Crystal	System	Method	Remark	Thermodynamic charge-state transition energy (0/-1) measured from the valence band top of amorphous La$_2$O$_3$ [eV]
H interstitial near the amorphous La$_2$O$_3$/amorphous SiO$_2$ interface	charge-dependent bonding (+1: 1 La + 1 O, -1: 4 La), 1.6 Å within a-La$_2$O$_3$ from interface 2	r²SCAN	one site in one model; a metastable level in HSE06; includes a wider rearrangement of the stack; the H stays a proton, with its electrons on the stack's own atoms; not converged with the cell's size; its depth differs with its charge; the same calculation in HSE06 missed its lab check	1.15